Simulation summary

According to optB86b-vdW, tetragonal TiVPd<sub>2</sub>Si<sub>4</sub> (#123) (remark: doubtful: it includes the strain energy of another functional's geometry) has a heat of formation of -0.41 eV/atom. According to r²SCAN+SOC, CaPdGe (P63/mmc) has a heat of formation of -0.75 eV/atom. At the DFT (LDA) level, trigonal In<sub>2</sub>Al<sub>2</sub>AsN<sub>3</sub> (#156) shows a heat of formation of -0.64 eV/atom. According to DFT (LDA), BaMgTl2Cl6 (R-3) has a heat of formation of -1.82 eV/atom.